DFT results

1. Cd2Sn2PSb3 (C2): GGA-PBEsol G$_{VRH}$ 20.28 GPa, Hill-averaged Young's modulus 53.20 GPa, polycrystalline Poisson's ratio ν (Hill average) 0.311
2. MnGaGe (P4/nmm, No. 129), point defect $\mathrm{Re_{Ga}}$, 1 out of 8: GGA-PBEsol DOS near E$_{F}$ (about ±0.4 eV) 0.602 states/eV per atom, near-E$_{F}$ spin polarization -22.14 %, net magnetic moment of the simulation cell (spin only) 12.95 Bohr magnetons, maximum site-projected spin moment 2.027 Bohr magnetons